r2SCAN+rVV10 run on bare GaAs(110), surface Ga atom (bonded to 3 As, and to N of the adsorbate; 0.4 Å below the adsorbate-free surface's top heavy atom) beside intact adsorbed NH3, coverage 0.74 per nm² finished: length of the shortest gallium–arsenic bond = 2.44 angstrom, length of the longest gallium–arsenic bond = 2.45 angstrom, interatomic distance of the Ga-N bond (substrate to adsorbate) = 2.10 angstrom